Crystal	Symmetry	System	Functional	Remark	Calculated band gap (at 17.5% shear strain) [eV]	Calculated band gap (at 21% shear strain) [eV]	Calculated band gap (at 24.5% shear strain) [eV]	Calculated band gap (at 28% shear strain) [eV]	Calculated band gap (at 31.5% shear strain) [eV]	Calculated band gap (at 33.2% shear strain) [eV]
Si	Fd-3m	under (110)[001] shear, all other stress components relaxed	r2SCAN	on a k-mesh that may miss the band edges	0.00	0.00	0.00	0.00	0.00	0.00